Computed values

| crystal | case | functional | remark | reaction energy for chemisorption from the gas, with reaction at the surface (negative = exothermic) [eV] |
|---|---|---|---|---|
| adsorbed SiH2I2 on bare Cu(100) | coverage 0.99 per nm², reacted: split into SiH2 (on Cu) and 2 × I (on Cu), 2 I-Si bonds opened | r2SCAN+rVV10 | this method missed its lab check; other products may be lower | -3.70 |
| HBr on GaAs(110) with every top Ga capped by one OH and every top As capped by one H | coverage 0.74 per nm², reacted: split into Br (on Ga) and H (on O), 1 Br-H bond opened | RPBE-D3//r2SCAN+rVV10 | not checked against measurements; the surface is metastable, as it has a lower form; other products may be lower | -1.28 |
| ZnEt2 adsorbed on bare monoclinic WO3(001) | coverage 0.92 per nm², reacted: split into ZnC2H5 (on O) and C2H5 (on O), 1 Zn-C bond opened | RPBE-D3//r2SCAN+rVV10 | not checked against measurements; electrons probably enter the slab's conduction band, so it's sensitive to the cell and method; other products may be lower | -1.06 |
| SiMe3Cl adsorbed on hydroxylated monoclinic ZrO2(001), with 7.5 bridging OH per nm² | coverage 0.93 per nm², reacted: split into SiC3H9 (on O) and Cl (on Zr), 1 Si-Cl bond opened | rev-vdW-DF2//r2SCAN+rVV10 | not checked against measurements; other products may be lower | -1.02 |
| CF2 on GaN(10-10) with every top Ga capped by one NH2 and every top N capped by one H | coverage 1.01 per nm², reacted: CH2NF2 (with NH2 from the surface, on Ga) | r2SCAN+rVV10 | not checked against measurements; other products may be lower | -2.35 |
| acetylacetone (enol) adsorbed on bare diamond(100), with symmetric dimers (2×1) | coverage 0.99 per nm², reacted: split into C5H7O2 (on C) and H (on C), 1 O-H bond opened and 1 C-O bond formed | HSE06-D3//r2SCAN+rVV10 | the same calculation in r2SCAN+rVV10 missed its lab check; other products may be lower | -6.38 |
| Si2H6 on bare La2O3(0001) in its hexagonal polymorph | coverage 0.83 per nm², reacted: split into SiH3 (on O) and SiH3 (on La), 1 Si-Si bond opened | ωB97M-V//r2SCAN+rVV10 | not checked against measurements; other products may be lower | -1.13 |
| BCl3/α-cristobalite SiO2(101) with 4.9 OCH3 nm⁻² | coverage 0.61 per nm², reacted: split into BCl2 (on O) and CH3Cl (with CH3 from the surface, unbound), 1 B-Cl bond opened | rev-vdW-DF2//r2SCAN+rVV10 | not checked against measurements; other products may be lower | -1.09 |
| WF6 adsorbed on hydroxylated MgO(111), with 13.1 bridging OH per nm² | coverage 1.09 per nm², reacted: split into WOF5 (with O from the surface, unbound) and F (on Mg), 1 W-F bond opened | HSE06-D3//r2SCAN+rVV10 | not checked against measurements; other products may be lower | -2.53 |
| C2H4 adsorption on Ge(100)-2×1 with a single H on each atom of every dimer | coverage 0.78 per nm², reacted: C2H5 (with H from the surface, on Ge) | rev-vdW-DF2//r2SCAN+rVV10 | not checked against measurements; other products may be lower | -1.40 |
| InMe3 adsorbed on InP(100)-(2×2), ending in P dimers with one H each | coverage 0.72 per nm², reacted: split into InC2H6 (on P) and CH3 (on P), 1 In-C bond opened | r2SCAN+rVV10 | not checked against measurements; other products may be lower | -2.26 |
| SiMe3Cl adsorbed on hydroxylated α-Al2O3(0001), with 5.1 terminal OH and 5.1 bridging OH per nm² | coverage 0.73 per nm², reacted: split into SiC3H9 (on O) and Cl (on Al), 1 Si-Cl bond opened | ωB97M-V//r2SCAN+rVV10 | not checked against measurements; other products may be lower | -1.57 |